| Compound | Symmetry | System | Theory | Remark | Result | lab value |
|---|---|---|---|---|---|---|
| ScYN2 | P4/mmm | +1.6% uniaxial deformation along [110] | WC | - | average volume per atom 13.1 Å3/atom | - |
| InGa4As5 | R3m | - | PBE+D3 | - | formation enthalpy -0.31 eV per atom | - |
| W3NbCN3 | Cm | (001) in-plane biaxial strain of +1.5% | PBE | - | average volume per atom 10.7 Å3/atom | - |
| spinel Cr2HgS4 | - | +1.5% uniaxial deformation along [001] | PBEsol | - | calculated bandgap energy 0.00 eV | unstrained Cr2HgS4 (spinel, Fd-3m): optical gap 1.4 eV (298 K) |
| Sn4Ge2Se3Te3 | P2/m | at 2 gigapascals | HSE06 | - | calculated bandgap energy 0.00 eV | - |
| Rh4TaScLi2 | R-3m | - | PBEsol | - | N(E) within ~0.2 eV of E_F 0.461 states/eV per atom | - |
| AlMoCo6 | P-6m2 | -1.6% biaxial strain in the (11-20) plane | PBE | - | perpendicular strain ε_⊥ along the (11-20) normal 1.686 % | - |
| ordered PbTi0.5Hf0.5O3 | Pmm2 | (001) in-plane biaxial strain of -3% | LDA | doubtful | CBM effective mass 1.00 m_0 | - |
| pyrite-type OsSe2 | - | (001) in-plane biaxial strain of -2.4% | MACE-MPA-0 (machine-learned potential) | - | elastic strain energy 29.87 meV per atom; average in-plane stress (tensile positive) -11.61 GPa | - |
| AsNbO4 | Pna21 | +2.4% strain along the [001] axis, no transverse cell relaxation | PBE | - | calculated bandgap energy 2.73 eV | - |
| Ge2C | P-3m1 | - | LDA | - | N(E) within ~0.2 eV of E_F 0.200 states/eV per atom | - |
| ordered Ga1.5Al0.5NAs | P3m1 | at 7.5 gigapascals | PBE | - | lattice parameter a 3.524 Å; c-axis lattice parameter 11.91 Å; crystallographic density D_x 5.367 g/cc; mean NN distance 2.057 Å; d_min(N–first shell) 1.868 Å; maximum distance from N to its first-shell neighbors 2.096 Å | - |